DFT results

According to r2SCAN+rVV10, a Ba4Sb2O(001)/AlAs(110) stack has an interfacial work of separation of 0.475 J/m², a shortest film–substrate distance of 2.83 Å and an interfacial dipole energy of -1.11 eV.

At the r2SCAN+rVV10 with HSE06 band edges level, Pm-3m FeCo(110) on Pm-3m Ca3SnO(110) (remark: this method failed a lab check: a barrier's change between two metals on one substrate) shows an n-type barrier height of 0.711 eV and a p-type barrier height of -0.470 eV.

At the r2SCAN+rVV10 with HSE06 band edges level, a SiS2(010)/t-HfO2(001) junction shows a valence band step from HfO2 to SiS2 of 1.97 eV and a conduction band step from HfO2 to SiS2 of -0.454 eV.

At the r2SCAN+rVV10 with HSE06 band edges level, Er(0001)/cubic HfO2(111) (remark: this method failed a lab check: a barrier's change between two metals on one substrate; 4f levels left out) shows an n-type barrier height of 0.780 eV and a p-type barrier height of 4.65 eV.

According to r2SCAN+rVV10 with HSE06 band edges, a La4O4Se3(100)/TlErS2(0001) junction (remark: 4f levels left out) has a valence band step from TlErS2 to La4O4Se3 of -0.405 eV and a conduction band step from TlErS2 to La4O4Se3 of 0.0115 eV.

At the r2SCAN+rVV10 with HSE06 band edges level, Al(100)/TiPtGe(100) (remark: this method failed a lab check: a barrier's change between two metals on one substrate) shows an n-type barrier height of 0.918 eV and a p-type barrier height of 0.586 eV.

At the r2SCAN+rVV10 level, a NbO(100)/Cu(111) stack shows an interfacial work of separation of 3.24 J/m², a shortest film–substrate distance of 2.59 Å and a Φ(NbO) − Φ(Cu) of -1.60 eV.

At the r2SCAN+rVV10 with HSE06 band edges level, TiNBr/In2Se3-tet bilayer (remark: unreliable, as it has next to no gap; this method failed a lab check: barrier for holes) shows a valence band step from TiNBr to In2Se3-tet of 1.15 eV.

According to r2SCAN+rVV10, a TiSi2(010) (Cmcm)/Co2MnGa(100) stack has an interfacial work of separation of 4.83 J/m², a shortest film–substrate distance of 2.12 Å and a Φ(TiSi2) − Φ(Co2MnGa) of 0.889 eV.

At the DFT-r2SCAN level, Np2Ru3Si [R-3m] shows an average volume per atom of 17.0 Å³/atom.

According to r2SCAN+rVV10, an In2O3(100)/PbSe(100) stack has an interfacial work of separation of 0.950 J/m², a shortest film–substrate distance of 2.18 Å and an interfacial dipole energy of 0.671 eV.

At the r2SCAN+rVV10 with HSE06 band edges level, cubic NbN(100)/GeS(100) (remark: this method failed a lab check: a barrier's change between two metals on one substrate) shows an n-type barrier height of 0.185 eV and a p-type barrier height of 1.50 eV.

At the r2SCAN+rVV10 level, a NdCd(100)/Ba2CaWO6(110) stack (remark: this method failed a lab check: work of separation) shows an interfacial work of separation of 2.00 J/m².

According to r2SCAN+rVV10 with HSE06 band edges, Fm-3m NdTe(100) on P-4m2 InGaSb2(001) [zincblende (100)] (remark: this method failed a lab check: a barrier's change between two metals on one substrate; 4f levels left out) has an n-type barrier height of -0.174 eV and a p-type barrier height of 0.286 eV.

At the r2SCAN with HSE06 band edges level, NiGe on AlP(001) (remark: this method failed a lab check: a barrier's change between two contacts on one III–V crystal; this method failed a lab check: a barrier's change between two nitrides or other such compounds on Si or Ge) shows an n-type barrier height of 0.779 eV and a p-type barrier height of 1.48 eV.

At the r2SCAN+rVV10 level, a TiRe(100)/Al(100) stack shows an interfacial work of separation of 5.23 J/m², a shortest film–substrate distance of 2.54 Å and a Φ(TiRe) − Φ(Al) of 0.345 eV.